At the DD-PBE0 on HSE06 geometries level, a defect pair of a substitutional S dopant and a substitutional Mg dopant in cubic carbon (Fd3̄m, #227) (charge -1, spin 1/2, about Cs symmetry) (remark: this charge is never the stable one; probably depends on the cell's size) shows a total spin population on the C atoms of 0.77 electrons, a total spin population on the Mg atoms of 0.00 electrons and a total spin population on the S atoms of 0.23 electrons.